When GeC [P63/mmc] (relaxed from P63/mmc) is calculated with HSE06, the computed band gap is 1.67 eV.
When SnO2 [P42/nmc] (lattice parameters set to ZrO2 values) is calculated with HSE06, the computed band gap is 2.19 eV. Experiment gives unstrained SnO2 (rutile, P42/mnm) a band gap of 3.7 eV (0 K).
When LiNbO3 [C2/m] is calculated with PBE, the computed band gap is 3.64 eV. Measurements on LiNbO3 (trigonal, R3c) find a band gap of 4.0 eV.
When Sr2HfZrO6 [Amm2] (external pressure of 12 GPa) is calculated with PBE, the computed band gap is 3.64 eV.
When Mg2HfTiO6 [Fm-3m] is calculated with r2SCANh, the computed band gap is 2.66 eV.
When HfZrTa3NbC6 [Cm] (ε_[001] = +1.5%, uniaxial) is calculated with PBEsol, the computed band gap is 0.00 eV.
When Pb2AlNbO6 [P4/mmm] is calculated with GW (G0W0@PBE), the computed band gap is 2.22 eV.
When SrCaAsCl [Pmmm] is calculated with PBE0, the computed band gap is 1.40 eV.